DFT results

monoclinic As2Se3 in C2/m, ε_[010] = +2%, uniaxial | rev-vdW-DF2 | strain energy per atom: 2.369 meV atom⁻¹ | axial stress under uniaxial loading (tensile positive): 1.595 GPa
Al7P6Sb in Cm, +1.5% uniaxial strain along [010] | GFN1-xTB (tight binding) | strain energy per atom: 1.439 meV atom⁻¹ | axial stress under uniaxial loading (tensile positive): 1.388 GPa
tetragonal strontium scandium tantalum oxide (Sr2ScTaO6) in P4/mmm, ε_[001] = +1.5%, uniaxial | r2SCAN meta-GGA | strain energy per atom: 2.322 meV atom⁻¹ | axial stress under uniaxial loading (tensile positive): 3.926 GPa
HgCd3Se2Te2 in R3m, -3% biaxial strain in the (10-10) plane | r2SCAN meta-GGA | strain energy per atom: 12.33 meV atom⁻¹ | average in-plane normal stress (+ tensile, − compressive): -1.955 GPa
cubic TiS2 in Fd-3m, [001], [110] shear strain component = +3.38% | GFN1-xTB (tight binding) | strain energy per atom: 1.685 meV atom⁻¹ | shearing stress: 0.853 GPa
W4Ni in I4/m, -3% biaxial strain in the (001) plane, other dimensions held | MACE-MPA-0 (machine-learned potential) | strain energy per atom: 43.88 meV atom⁻¹ | average in-plane normal stress (+ tensile, − compressive): -16.95 GPa
monoclinic strontium calcium hafnium oxide (Sr3Ca3HfO8) in C2/m, ε_[001] = +1%, uniaxial | r2SCAN meta-GGA | strain energy per atom: 0.679 meV atom⁻¹ | axial stress under uniaxial loading (tensile positive): 1.516 GPa
hexagonal Sr3Sb2P in P-62m, [1-100], [11-20] shear strain component = +3.6% | GAM | strain energy per atom: 2.538 meV atom⁻¹ | shearing stress: 0.626 GPa
tetragonal CuAl6 intermetallic in I4/mmm, biaxially strained by -2.25% in the (001) plane | EAM (force field) | strain energy per atom: 6.185 meV atom⁻¹ | average in-plane normal stress (+ tensile, − compressive): -3.117 GPa
tetragonal NaClF in I4/mmm, biaxially strained by -0.8% in the (110) plane | PET-MAD-S 1.6 (machine-learned potential) | strain energy per atom: 0.403 meV atom⁻¹ | average in-plane normal stress (+ tensile, − compressive): -0.497 GPa
orthorhombic chromium carbide (Cr2C) in Fddd, biaxially strained by -1.5% in the (001) plane | r2SCAN meta-GGA (remark: doubtful) | strain energy per atom: 8.262 meV atom⁻¹
monoclinic Sn7S2Se2Te3 in C2/m, ε_[100] = +3%, uniaxial | MS-B86bl | strain energy per atom: 4.982 meV atom⁻¹ | axial stress under uniaxial loading (tensile positive): 1.690 GPa